First-principles data

Crystal; Symmetry; Case; Theory; Cubic anharmonic force as a percentage of the harmonic force at classical thermal displacements; % of heat-carrying phonon scattering from 4ph processes; Wigner coherence term as a percentage of total κL
rutile nickel fluoride; P4₂/mnm; calculated at 600 K; r2SCAN+U; 28; 17; 4